Calculations on F on O's site in amorphous In-Ga-Zn oxide (In:Ga:Zn = 2:3:1) (at an O site originally bonded to Ga at 1.87 Å, In at 2.12 Å, In at 2.14 Å) with HSE (remark: a learned potential made the glass; not checked against measurements; one site in one model) yield a Fermi level, counted upwards from the conduction band minimum, at which the ion takes two electrons and parts into a neutral O vacancy and a distant ion (charge +1) of 0.33 eV.
Calculations on Co at the coincidence interface of Rh(111) with TiN(001) (one solute atom per 1.00 nm², matched at 16:11 surface cells, rotated by 4.3°, TiN strained by 2.4% and -0.8%) with r²SCAN (remark: not checked against measurements; an idealized interface, with no sites tried inside the TiN; the host has moments that may be an artifact) yield a solute segregation energy to the free TiN fracture surface relative to a substitutional site in bulk Rh (negative if bound) of 2.37 eV.
With r2SCAN+rVV10, we obtain for an N atom (bonded to 2 C and Si, and to In of the surface) of intact adsorbed SiMe3(NMe2) on clean InP(110) (coverage 0.68 per nm²) a d_N-C of 1.48 angstrom, a d_N-Si of 1.82 angstrom, a N(adsorbate)-In(surface) bond distance of 2.39 angstrom and a height z (z = 0 at the top heavy atom of the adsorbate-free surface) of 1.8 angstrom.
Calculations on Ge3N4 in P63/m (β-Si3N4-type structure, in tension along [10-10], other stresses relaxed) with r²SCAN (remark: this method missed its lab check; the crystal gives way abruptly) yield a theoretical tensile strength, taken at the first true-stress peak of 43.3 GPa.
With r2SCAN on HSE06 geometries, we obtain for a carbon interstitial complexed with a substitutional arsenic atom in cubic diamond (C) (charge +2, spin 1/2, about Cs symmetry, nucleus: C with 3 C at 1.52 to 1.53 Å and 1 As at 1.81 Å, 4.11 Å from the atom with the most spin) an integrated spin magnetization in the atom's Voronoi volume of 0.038 electrons.
Calculations on interstitial O near the interface of amorphous SiO2 on amorphous InGaZnO4 (1.2 Å into the amorphous InGaZnO4 from interface 1, bonded to 1 In + 1 O at charge +2, bonded to 2 Ga + 1 In at charge -2) with HSE (remark: one site in one model; a metastable level; not converged with the cell's size; this method missed its lab check; includes rebonding) yield a vertical CTL (-1 → -2) referenced to the VBM of a-InGaZnO4 of 3.51 eV, a reorganization energy in the final charge state, q = -1 → -2 of 1.95 eV, a vertical CTL (-2 → -1) referenced to the VBM of a-InGaZnO4 of 0.21 eV, a reorganization energy in the final charge state, q = -2 → -1 of 1.35 eV and a mass-weighted displacement ΔQ between charge states -1 and -2 of 5.7 amu^½ Å.
Calculations on an isolated Nb atom adsorbed at the B-type ledge of Ti(0001) (triangular microfacet geometry) with GGA-PBEsol (remark: the adatom is metastable, as it's lower once it enters or rearranges the surface; the program warned about an electronic state) yield a ΔE(terrace → step foot) of -1.274 eV.
Calculations on acid hydrolysis of the Zr–N bond by aqueous H3O⁺ in the ZrF3-NH2 cluster model of an oxidized zirconium nitride surface (3 further explicit waters, etchant at 1 mol/L, hydrolysis) with B3LYP-D4/C-PCM (remark: this method missed its lab check; the metal has fewer neighbors than in many solids, so may react far more easily than its film; the metal may hold too few waters; ωB97M-V's barriers on metals are below measured ones) yield a free-energy increase ΔG at 25 °C between the two states identified by ωB97M-V as setting the barrier of 56.0 kJ mol⁻¹.